Computed values

Au3Cu (Pm-3m), V substituting for Au, 1 in 24 | r2SCAN+rVV10 (remark: doubtful) | total spin magnetic moment of the cell: 3.354 μB
NaFeF3 (Pnma), (100) surface, 11.3 Å film | PBEsol+DMFT | maximum long-time d-shell magnetic moment in the paramagnetic phase: 3.918 μB | largest instantaneous d-shell moment m_inst: 3.929 μB
Ta3W2Mo3P8 (Pm) | r2SCAN+SOC | near-Fermi-level density of states (DOS, window half-width ≈ 0.4 eV): 0.384 states/eV per atom
FeSn, (10-11)-cut slab, slab thickness of about 8 Å | PBEsol | cell parameter a: 5.208 Å | lattice parameter b: 12.56 Å | mean NN distance: 2.538 Å | thickness between the outermost atoms: 8.661 Å
(001) CrB-type NiB surface, 5.9 Å slab | r2SCAN | workfunction: 5.22 eV
(100) RbLiCl2 surface (P4/nmm, tetragonal), 4.7 Å slab | r2SCAN+rVV10 | electron affinity χ: 1.11 eV
InGa5As5Sb (Pm, monoclinic), neutral As(i), 24-atom host supercell, chemical potentials taken from the elemental phases | vdW-DF3-opt1 (remark: doubtful: it includes the strain energy of another functional's geometry) | defect formation enthalpy ΔHf: 2.80 eV
TaCoNiSi3 (R3m, rhombohedral), Mn(Co), 1/4 substitution | SG4 | near-Fermi-level density of states (DOS, window half-width ≈ 0.4 eV): 0.304 states/eV per atom